Calculated properties

## Na3InCl4 (R3m), metal: Na
DFT (r2SCAN) results
reduction limit against Na: 2.23 V
capacity for Na of the first step of reduction: 82 mAh/g
oxidation limit against Na: 2.38 V
capacity for Na of the first step of oxidation: 165 mAh/g